Calculated properties

r2SCAN ΔSCF on r2SCAN+rVV10 geometries predicts that a C atom (in C3H8N; bonded to 2 H, N and C) of the adsorbed product of the step Zr(NEtMe)4 → Zr(NEtMe)3* + NEtMe* on bare TiN(100) (coverage 0.86 per nm²) (remark: not checked against measurements; the product may have lower forms) has an initial-state part of the C 1s shift (relative to C bonded to 2 H, N and C in gaseous Zr(NEtMe)4, after adding the adsorbate-free surface's work function) of 0.26 eV.

r2SCAN ΔSCF on r2SCAN+rVV10 geometries predicts that a C atom (bonded to 3 H and C; one of 4 alike) of intact adsorbed Hf(OEt)4 on hydroxylated (0001) surface of α-Al₂O₃ with a bridging OH density of 15.3 nm⁻² (adsorption density 0.73 nm⁻²) (remark: not checked against measurements) has an initial-state part of the C 1s shift (relative to C bonded to 3 H and C in gaseous Hf(OEt)4) of 0.00 eV.

r2SCAN ΔSCF on r2SCAN+rVV10 geometries predicts that a C atom (bonded to H and 2 O) of intact adsorbed HCOOH on fluorinated hexagonal (wurtzite) ZnO(101̄0) with a surface F density of 11.9 nm⁻² (adsorption density 0.75 nm⁻²) (remark: not checked against measurements; the surface is metastable, as it has a lower form; at best metastable, as a reacted form is lower) has an initial-state part of the C 1s shift (relative to C bonded to H and 2 O in gaseous HCOOH) of 1.81 eV.

r2SCAN ΔSCF on r2SCAN+rVV10 geometries predicts that a C atom (bonded to 3 H and N; C-N 1.45 Å) of intact adsorbed Sn(NMe2)4 on clean c-TaN(100) with a distorted structure (adsorption density 0.65 nm⁻²) (remark: not checked against measurements; the thin slab distorts; the surface is metastable, as it has a lower form; the slab is probably too thin, so it may be 0.4 eV off; at best metastable, as a reacted form is lower) has an initial-state part of the C 1s shift (relative to C bonded to 3 H and N in gaseous Sn(NMe2)4, after adding the adsorbate-free surface's work function) of 0.22 eV.

PBEsol ΔSCF on HSE06 geometries gives a C atom (bonded to 3 Si at 1.77 to 1.78 Å; 2.1 Å from the defect's centre; 5.7 Å into the 4H-SiC from the interface at the C face (000-1) of 4H-SiC) (the higher in binding energy of 2 such) at a Si vacancy (charge -3; spin moment 1 μB; 6.4 Å into the 4H-SiC from the interface at the C face (000-1) of 4H-SiC) in a stack of SiO₂ on the basal planes of 4H-SiC (remark: atoms' shifts narrowly missed their lab check; one small model of the interface) an initial-state part of the C 1s shift (relative to the mean line inside the 4H-SiC without the defect) of -2.43 eV and a final-state (screening) part of the C 1s shift (relative to the mean line inside the 4H-SiC without the defect) of -0.39 eV.

r2SCAN ΔSCF on r2SCAN+rVV10 geometries predicts that a C atom (in a molecule with no bond to the surface; bonded to 3 F and C) of intact adsorbed CF3COOH on OH- and H-passivated Si(100)-2×1 (one of each per dimer, OH lining one side of the row and H the other) (adsorption density 0.85 nm⁻²) (remark: not checked against measurements; the surface is metastable, as it has a lower form; at best metastable, as a reacted form is lower) has an initial-state part of the C 1s shift (relative to C bonded to 3 F and C in gaseous CF3COOH) of -0.29 eV.

r2SCAN ΔSCF gives a pair made of a Mg-on-Zr substitution and a C-on-O substitution in m-ZrO₂ (charge -2, on the O site with 3 Zr at 2.05 to 2.16 Å, atom: C with 1 O at 1.54 Å and 3 Zr at 2.17 to 2.34 Å, part of the defect) (remark: such values missed their lab check) an initial-state part of the C 1s shift (relative to interstitial C at charge +4) of -8.49 eV.

r2SCAN ΔSCF on r2SCAN+rVV10 geometries gives a C atom (bonded to H, 2 C and Ru; one of 4 alike) of intact adsorbed tricarbonyl(1,3-cyclohexadiene)ruthenium on bare Ru(0001) slab (adsorption density 0.99 nm⁻²) (remark: not checked against measurements; at best metastable, as a reacted form is lower) an initial-state part of the C 1s shift (relative to C bonded to H, 2 C and Ru in gaseous Ru(chd)(CO)3, a mean over 4 such atoms, after adding the adsorbate-free surface's work function) of 0.61 eV.

r2SCAN ΔSCF predicts that C on O's site next to Zn on Ga's site in β-Ga2O3 (space group C2/m) (charge +3, on the O site with 3 Ga at 1.84 to 1.94 Å and the Ga site with 4 O at 1.84 to 1.87 Å, atom: C with 3 O at 1.28 to 1.31 Å, part of the defect) (remark: such values missed their lab check) has an initial-state part of the C 1s shift (relative to interstitial C at charge +4) of -0.77 eV.

r2SCAN ΔSCF on r2SCAN+rVV10 geometries gives a C atom (in a molecule with no bond to the surface; bonded to O and 2 C; one of 2 alike) of intact adsorbed hexafluoroacetylacetone (enol) on α-cristobalite SiO2(101) with 4.9 single silanols per nm² (coverage 0.61 per nm²) (remark: not checked against measurements) an initial-state part of the C 1s shift (relative to C bonded to O and 2 C in gaseous Hhfac, a mean over 2 such atoms) of 0.66 eV.

r2SCAN ΔSCF on r2SCAN+rVV10 geometries gives a C atom (bonded to 3 H and C; one of 4 alike) of intact adsorbed Hf(NEtMe)4 on bare Al(111) slab (adsorption density 0.69 nm⁻²) (remark: not checked against measurements) an initial-state part of the C 1s shift (relative to C bonded to 3 H and C in gaseous Hf(NEtMe)4, after adding the adsorbate-free surface's work function) of 1.06 eV.

r2SCAN ΔSCF on r2SCAN+rVV10 geometries predicts that a C atom (bonded to H and 2 C; one of 3 alike) of intact adsorbed pyridine on clean hexagonal La₂O₃(0001) (adsorption density 0.83 nm⁻²) (remark: not checked against measurements) has an initial-state part of the C 1s shift (relative to C bonded to H and 2 C in gaseous pyridine, a mean over 3 such atoms) of 0.81 eV.